Crystal  Space group  Case  Method  Remark  Result  observed
F6 Li1 Mo1 Sn1  Cm  -  r2SCAN  -  atomic volume 14.8 Å³ per atom  -
Co1 Cr1 H2 O4  Fdd2  -  r2SCAN+U  -  crystallographic density D$_x$ 4.98 g cm⁻³; signed distance to the hull of all other phases (positive above) 24 meV atom⁻¹  -
B2 Cr2 Ni1  Immm  -  r2SCAN  -  atomic volume 9.1 Å³ per atom  -
C15 TmAl$_2$  -  -  r2SCAN  4f moments left out  total magnetic moment per atom 0.00 μB per atom  saturation moment per atom 1.57 μB (MgCu2 type (C15), 0 K)
Co2 Mn1 Te1  Fm-3m  -  r2SCAN  -  total magnetic moment per atom 1.71 μB per atom  -
F2 O3 Ti2  Cmmm  compare: mixture  PBE against the same mixture  -  PBE energy relative to the mixture of competing phases 9 meV atom⁻¹  -
calcium iodide (CaI$_2$)  P4$_2$/m  -  r2SCAN  -  total magnetic moment per atom 0.00 μB per atom  -
La2 Li2 O10 Ti3  I4/mmm  -  r2SCAN+rVV10  -  crystallographic density D$_x$ 5.11 g cm⁻³; signed distance to the hull of all other phases (positive above) 15 meV atom⁻¹; E$_{coh}$ 6.64 eV per atom  -